With r2SCAN+U, we obtain for CoBa2SbO6 (space group No. 12) a volume of 13.8 Å³/atom.
Calculations on La4Bi3Te (space group I4/mmm) with r2SCAN+rVV10 yield a volume of 35.7 Å³/atom.
Calculations on ZnPdSe2 (zinc palladium selenide) (space group No. 131) with DFT (r2SCAN) yield a volume of 22.4 Å³/atom.
Calculations on Ba9Hg2Te9 (barium mercury telluride) (space group No. 139) with r2SCAN+rVV10 yield a volume of 41.4 Å³/atom.
With DFT (r2SCAN), we obtain for PdAu (space group I41/amd) a volume of 16.2 Å³/atom.
With DFT (r2SCAN), we obtain for Lu3YN4 (space group P63/mmc) a volume of 16.0 Å³/atom.
Calculations on SbTe3 (space group No. 63) with r2SCAN+D4 yield a volume of 31.4 Å³/atom.
Calculations on (NH4)6Rb3Mg7Ru2F27 (space group R-3) with hybrid DFT (HSE06) yield a volume of 9.0 Å³/atom.